| Crystal | Symmetry | Case | Functional | Density of states N(E) averaged over approximately E_F ± 0.4 eV [states/eV per atom] |
|---|---|---|---|---|
| BaSi2 | P6/mmm | Au-for-Si substitution, Au doping level: 6.25% | r²SCAN | 0.450 |